Calculated properties

Ba1 La1 Ni1 O6 Ru1 in No. 82; r2SCAN; volume 12.5 Å³ per atom
Nb1 Te3 in No. 63; BEEF-vdW; volume 27.9 Å³ per atom
Cd1 Cu4 Zr1 in No. 216; r2SCAN; E_f -0.16 eV atom⁻¹
Cd4 S1 Se2 Te1 in No. 123, at 1.5 GPa; r2SCAN; volume change -2.162 %